HNMe2 adsorbed on bare Au(111), coverage 0.86 × 10¹⁴ cm⁻², molecular state
functional: r²SCAN+rVV10
remark: the real surface's reconstruction is left out
adsorbate net charge from Bader analysis: 0.17 e
work function shift upon adsorption: -0.94 eV

CH2C(O)CHCO adsorbed on the Rh(100) surface
functional: rev-vdW-DF2
q_ads (Bader): -0.95 e
adsorption-induced work function change at a coverage of one adsorbate per 1.16 nm²: -0.42 eV
harmonic ν_max of the adsorbate: 3101 cm⁻¹

Ru(C6H6)(chd) adsorbed on Ru(10-15) precovered with 1.2 chd per nm², 1.69 nm² cell, chd: 1,3-cyclohexadiene
functional: rev-vdW-DF2
remark: an adsorbate's ring lies on the surface, and has nearly left its metal
q_ads (Bader): -0.46 e
adsorbate-induced work function change: -0.65 eV
harmonic ν_max of the adsorbate: 3090 cm⁻¹

Mo((CH3)3CN)2(N(CH3)2)2 adsorbed on Mo(110) precovered with 14.3 Al per nm², simulation cell of 1.75 nm² in the surface plane
functional: rev-vdW-DF2
q_ads (Bader): -2.27 e
adsorbate-induced work function change: -0.91 eV
harmonic ν_max of the adsorbate: 3078 cm⁻¹

SiMe3(NHSiMe3) adsorbed on fluorinated anatase TiO2(101), with 5.2 terminal F and 5.2 bridging F per nm², coverage 0.86 × 10¹⁴ cm⁻², molecular state
functional: r²SCAN+rVV10
remark: the gap nearly closes, so it's sensitive to the cell and method
adsorbate net charge from Bader analysis: 0.33 e
vacuum level shift ΔE_vac due to adsorption: -0.98 eV
adsorbate magnetic moment, Hirshfeld spin analysis, magnitude: 0.27 μ_B

SiH3CH3 adsorbed on (112)-oriented, Si-terminated tetragonal WSi2 after prior adsorption of 12.9 O atoms/nm², simulation cell of 1.24 nm² in the surface plane
functional: rev-vdW-DF2
remark: the surface itself rearranges; may include a further rebuilding of the surface
q_ads (Bader): 0.06 e
adsorbate-induced work function change: -0.74 eV
harmonic ν_max of the adsorbate: 3038 cm⁻¹

SiH on Mo3Si(110) with Si termination and an O precoverage of 5.9 per nm², simulation cell of 1.35 nm² in the surface plane
functional: rev-vdW-DF2
q_ads (Bader): -0.10 e
adsorbate-induced work function change: -0.03 eV
harmonic ν_max of the adsorbate: 2135 cm⁻¹

atom of hydrogen bound to the silicon-terminated (10-12) face of TaSi2 already covered with 15.7 fluorine atoms per square nanometer, simulation cell of 1.53 nm² in the surface plane
functional: rev-vdW-DF2
remark: the surface itself rearranges; the layer rearranges into a lower form than its reference; the layer has a lower arrangement that the search missed; the search may have missed a lower arrangement of the layer; may include a further rebuilding of the surface
q_ads (Bader): -0.53 e
adsorbate-induced work function change: 0.04 eV
harmonic ν_max of the adsorbate: 1526 cm⁻¹

Ru(cyclo[CCHCHCHCH]) adsorbed on Ru/Si-terminated CsCl-type RuSi(110) precovered with 14.4 Si per nm², simulation cell of 0.97 nm² in the surface plane
functional: rev-vdW-DF2
remark: the surface itself rearranges; the layer rearranges into a higher form than its reference, and a lower one may exist; an adsorbed state may be short-lived
q_ads (Bader): -1.17 e
adsorbate-induced work function change: -0.46 eV
harmonic ν_max of the adsorbate: 3150 cm⁻¹

OH adsorbed on Ir(211) precovered with 1.6 acac per nm², 1.82 nm² cell, acac: acetylacetonate
functional: rev-vdW-DF2
remark: the layer has a lower arrangement that the search missed; the search may have missed a lower arrangement of the layer
q_ads (Bader): -0.42 e
adsorbate-induced work function change: -0.02 eV
harmonic ν_max of the adsorbate: 3581 cm⁻¹

H adsorbed on the Al/Sc-terminated (111) surface of Al3Sc with 8.6 preadsorbed Br atoms per nm², simulation cell of 1.16 nm² in the surface plane
functional: rev-vdW-DF2
q_ads (Bader): -0.81 e
adsorbate-induced work function change: 0.02 eV
harmonic ν_max of the adsorbate: 1272 cm⁻¹

CH3CHCHC adsorbed on Al-terminated Ni2Al3(10-11)
functional: rev-vdW-DF2
q_ads (Bader): -2.28 e
adsorption-induced work function change at a coverage of one adsorbate per 1.21 nm²: -0.13 eV
harmonic ν_max of the adsorbate: 3008 cm⁻¹

Ti(N(CH3)2)3Cp adsorbed on Si-terminated C54-TiSi2(111) precovered with 2.8 (Cp) per nm², simulation cell of 1.82 nm² in the surface plane
functional: rev-vdW-DF2
q_ads (Bader): 0.00 e
adsorbate-induced work function change: -0.16 eV
harmonic ν_max of the adsorbate: 3153 cm⁻¹